First-principles data

compound, symmetry, case, functional, remark, result, measured
carbon (C), No. 227, -1% [001] uniaxial strain, non-SCC DFTB (tight binding), -, wavenumber of the lowest-lying optical phonon at the Brillouin zone centre (negative if imaginary) 1379 cm^-1, -
In4SeS3, P3m1, -, PET-OMat-S+D3(BJ) (machine-learned potential), -, wavenumber of the lowest-lying optical phonon at the Brillouin zone centre (negative if imaginary) 20.00 cm^-1, -
L12 Cu3Ag, Pm-3m, +1% biaxial strain in the (001) plane, PBEsol, -, wavenumber of the lowest-lying optical phonon at the Brillouin zone centre (negative if imaginary) 128.2 cm^-1, -
ordered Zr₀.₅Hf₀.₅Si₂, No. 22, -, PET-OMat-S (machine-learned potential), -, wavenumber of the lowest-lying optical phonon at the Brillouin zone centre (negative if imaginary) 128.7 cm^-1, -
Ga2AlNAs2, Imm2, -, PBEsol, -, wavenumber of the lowest-lying optical phonon at the Brillouin zone centre (negative if imaginary) 63.22 cm^-1, -
lead(II) oxide (PbO), -, two-dimensional structure, PBEsol, -, wavenumber of the lowest-lying optical phonon at the Brillouin zone centre (negative if imaginary) 55.53 cm^-1, -
hexagonal lanthanum oxide, No. 164, -, PBEsol, -, wavenumber of the lowest-lying optical phonon at the Brillouin zone centre (negative if imaginary) 103.9 cm^-1; mean electronic dielectric constant ε∞ 4.871, electronic permittivity 4 (from refractive index squared)
MgZnS2, P3m1, -, revPBE, -, wavenumber of the lowest-lying optical phonon at the Brillouin zone centre (negative if imaginary) 83.96 cm^-1, -
gray antimony (Sb), -, biaxially strained by -1% in the (0001) plane, PBE+D3, -, wavenumber of the lowest-lying optical phonon at the Brillouin zone centre (negative if imaginary) 108.1 cm^-1, -
MgCdZnTe₃, No. 156, -, PBEsol, -, wavenumber of the lowest-lying optical phonon at the Brillouin zone centre (negative if imaginary) 26.02 cm^-1, -
CsNC, No. 38, same cell size and shape as CsNO, MACE-MPA-0 (machine-learned potential), doubtful: it relaxed to a cell whose proportions differ from the given one's by over 8%, wavenumber of the lowest-lying optical phonon at the Brillouin zone centre (negative if imaginary) 64.01 cm^-1, -
CdHgSeTe, P3m1, -1.5% uniaxial strain along [0001], Stillinger-Weber (force field), -, wavenumber of the lowest-lying optical phonon at the Brillouin zone centre (negative if imaginary) 52.17 cm^-1, -
HgMg₃S₃Se, No. 156, -, PET-OMat-S (machine-learned potential), -, wavenumber of the lowest-lying optical phonon at the Brillouin zone centre (negative if imaginary) 33.37 cm^-1, -
B20 RuGe, No. 198, biaxially strained by -1.5% in the (001) plane, PBEsol, -, wavenumber of the lowest-lying optical phonon at the Brillouin zone centre (negative if imaginary) 115.4 cm^-1, -
ordered Si₀.₅Sn₀.₅, No. 225, biaxially strained by -1.5% in the (001) plane, GFN1-xTB (tight binding), -, wavenumber of the lowest-lying optical phonon at the Brillouin zone centre (negative if imaginary) 301.0 cm^-1, -
InAlAsBi, No. 156, -, PET-MAD-S 1.6 (machine-learned potential), -, wavenumber of the lowest-lying optical phonon at the Brillouin zone centre (negative if imaginary) 38.96 cm^-1, -